{"formula": "Mo2W3Nb(110) slab", "sg": "#74", "case": "slab thickness = 4.0 Å", "xc": "rev-vdW-DF2", "remark": "doubtful: it includes the strain energy of another functional's geometry", "surface energy γ [J/m2]": 3.42}
{"formula": "AuAg2Sn", "sg": "P4/mmm", "case": "In substituting for Ag, 1 in 16", "xc": "DFT-LDA", "near-Fermi-level density of states (DOS, window half-width ≈ 0.4 eV) [states/eV per atom]": 0.311}
{"formula": "AlKS2", "sg": "#5", "case": "neutral vacancy on the sulfur sublattice (4-fold site), 32-atom supercell, elemental reference states", "xc": "rMS-RPBEl", "remark": "doubtful: it includes the strain energy of another functional's geometry", "formation enthalpy [eV]": 3.25}
{"formula": "Zn5Pt6Zr", "sg": "#12", "case": "neutral vacancy on the zinc sublattice (site 3 of 3), 36-atom supercell, elemental reference states", "xc": "HSE06 hybrid DFT", "remark": "doubtful: it includes the strain energy of another functional's geometry", "formation enthalpy [eV]": 1.78}
{"formula": "Ag5Pd2La4(100) slab", "sg": "#10", "case": "slab thickness = 14.8 Å", "xc": "HISS", "near-Fermi-level density of states (DOS, window half-width ≈ 0.2 eV) [states/eV per atom]": 0.638}
{"formula": "Fe5B2", "sg": "Cmmm", "case": "(100) surface, 4.3 Å film", "xc": "DFT (PBEsol)", "near-Fermi-level density of states (DOS, window half-width ≈ 0.2 eV) [states/eV per atom]": 1.028, "electron spin polarization in an energy window around E_F [%]": -52.23, "largest atomic spin magnetic moment [μ_B]": 2.909}
{"formula": "CrIr3", "sg": "Pmmn", "case": "neutral Ir vacancy (site 2 of 2), 32-atom cell, Cr-rich", "xc": "r2SCAN meta-GGA", "formation enthalpy [eV]": 2.30}
{"formula": "Mo3WS6Te2", "sg": "#6", "case": "neutral vacancy on the molybdenum sublattice (site 3 of 3), calculated in a cell of 24 atoms", "xc": "revM06", "theoretical width of the largest electronic gap close to E_F [eV]": 2.395, "theoretical HOMO-LUMO energy gap ΔE_HL [eV]": 2.395}
{"formula": "HfGaCr3Se8", "sg": "#160", "case": "neutral vacancy on the selenium sublattice (next to 3 Cr), calculated in a cell of 26 atoms", "xc": "r2SCAN+rVV10", "remark": "doubtful: the moment doesn't fit the electron count, so bands are partly filled on this k-mesh", "total magnetization of the cell [μ_B]": 19.86, "largest atomic spin magnetic moment [μ_B]": 3.422}
{"formula": "In2SeS", "sg": "#44", "xc": "HISS", "theoretical bandgap energy [eV]": 1.80}
{"formula": "AlPt4Sc2Si", "sg": "#38", "xc": "r2SCAN meta-GGA", "unit-cell edge length a [Å]": 7.112, "lattice constant b [Å]": 3.557, "lattice constant c [Å]": 10.19, "theoretical density [g cm⁻³]": 11.92, "average nearest-neighbor distance ⟨d_NN⟩ [Å]": 2.574, "minimum distance between any two atoms [Å]": 2.474}
{"formula": "CuCo2Nb(110) slab", "sg": "#225", "case": "slab thickness = 4.1 Å", "xc": "vdW-DF2", "work function Φ [eV]": 4.18}
{"formula": "NaAgN2O4", "sg": "Fdd2", "case": "(100) surface, 7.7 Å film", "xc": "HSE06 hybrid DFT", "theoretical smallest valence-to-conduction band gap at the same k-point [eV]": 3.815}
{"formula": "PtHf2Ge2", "sg": "#12", "xc": "DFT (PBEsol)", "near-Fermi-level density of states (DOS, window half-width ≈ 0.4 eV) [states/eV per atom]": 0.426}
{"formula": "Sc5SiTe4(100) slab", "sg": "#87", "case": "slab thickness = 18.2 Å", "xc": "HSE12s", "near-Fermi-level density of states (DOS, window half-width ≈ 0.2 eV) [states/eV per atom]": 0.379}
{"formula": "Al3InAs2Sb2(11-20) slab", "sg": "#160", "case": "slab thickness = 8.5 Å", "xc": "HSE06 hybrid DFT", "theoretical smallest valence-to-conduction band gap at the same k-point [eV]": 1.875}